DFT results

Calculations on InAlSe3 in Cmc2_1, orthorhombic ((010) in-plane biaxial strain of +1.5%) with HLE17 yield a theoretical direct gap E_g,dir of 1.534 eV.

With PBEsol, we obtain for Pd3Fe7 in C2/m (spins alternating (010) planes) an electronic density of states near the Fermi level (within about 0.4 eV) of 1.608 states/eV per atom, a largest local spin magnetic moment μ_spin of 2.436 μ_B and an E − E_FM (reference started ferromagnetic) of 123.8 meV per Fe atom.